crystal  space group  system  method  result
O  Cmcm, no. 63  at 1.5 gigapascals  DD-r2SCANH  computed direct band gap 2.109 eV
Hg4Be2TeSe5  Cm, no. 8  (001)-plane biaxial strain: -4.5%  PBE0  computed direct band gap 1.621 eV
Ba5Ta4O15  P-3m1  +0.8% uniaxial strain along [1-100]  HSE06  computed direct band gap 4.659 eV; elastic strain energy 0.562 meV/atom; σ (uniaxial, tension positive) 1.559 GPa
Pb2AlTaO6  Fm-3m  at 4.5 GPa  PBEsol  computed direct band gap 2.605 eV